Within ωB97M-V/C-PCM//B3LYP-D4, the aqueous oxidation of the Ge-Ge bond of Ge(GeH3)F2-GeH3 (a cluster model of germanium) by peracetic acid (3 further explicit waters, etchant at 1 mol/L, multistep oxidation) (remark: this method missed its lab check) is found to have a free energy of the pre-reaction complex with respect to the isolated reactants at 25 °C of 21.1 kJ/mol, a Gibbs free energy change for forming the intermediate adduct from the separated reactants at 25 °C of 53.5 kJ/mol, a ΔG‡ of TS2 measured from the separated reactants at 25 °C (Ge–O formation with Ge–Ge and O–O scission) of 122.4 kJ/mol and a Gibbs free energy of the product complex relative to the separated reactants at 25 °C of -343.1 kJ/mol. the gas-phase reaction Al(CH3CH(CH3)O)I2 → Al(CH3CHO)I2 + CH3 was studied in ωB97M-V//PBE0-D3(BJ) (remark: not checked against measurements), where its reaction enthalpy at 298 K equals 366.4 kJ/mol. An O atom (bonded to 1 In and 3 Zn; 2.87 Å from the defect) at interstitial H (charge -1; as a hydroxyl; nearest metals In at 2.5 Å, Zn at 2.7 Å, Zn at 2.7 Å, Zn at 2.7 Å and Zn at 2.7 Å) in amorphous phase of In-Ga-Zn-O with 1:1:4 cation stoichiometry was studied in HSE06 on r2SCAN geometries (remark: such values missed their lab check; a learned potential made the glass; metals trap two of the electrons, and in HSE06 such forms are almost never as stable as charge +1; includes a lasting rearrangement of the glass), where its ¹⁷O quadrupolar coupling constant C_Q equals -3.67 MHz. Within G0W0@r2SCAN + r2SCAN relaxation energies, the Cᵢ defect in B-Ta₂O₅ (remark: a lower state may be missing; the host's gap is unsure; not converged with the cell's size; not checked against measurements) is found to have an E(0/4+) - E_VBM of 3.51 eV and an E(2-/0) - E_VBM of 3.89 eV.